Simulation summary

When the elementary step (CH3)2NNH2* → CH3N(CH2)NH2* + H* on CH2CHCHCH2-covered Mo(110) with 1.8 preadsorbed CH2CHCHCH2 per nm² (A = 1.12 nm²) is calculated with harmonic transition-state theory on optB88-vdW//rev-vdW-DF2 (remark: the same calculation in rev-vdW-DF2 missed its lab check on clean surfaces' barriers; may be too fast, as any rise to the separated fragments isn't counted), the log10 of the forward rate constant in s⁻¹ (200 °C) is 9.6, the log10 of the forward rate constant in s⁻¹ (300 °C) is 10.1 and the log10 of the forward rate constant in s⁻¹ (400 °C) is 10.5.

We ran harmonic transition-state theory on optB88-vdW//rev-vdW-DF2 on the reaction Ru(tmm)* + O* → Ru(CH2C(CH)CH2)* + OH* on Ru(10-11) (tmm: trimethylenemethane) (remark: the same calculation in rev-vdW-DF2 missed its lab check on barriers) and found that its log10 of the forward rate constant in s⁻¹ (200 °C, per site at unit coverages) is -0.9, its log10 of the forward rate constant in s⁻¹ (300 °C, per site at unit coverages) is 1.5, its log10 of the forward rate constant in s⁻¹ (400 °C, per site at unit coverages) is 3.2 and its log10 of the backward rate constant in s⁻¹ (300 °C, per site at unit coverages) is 4.5.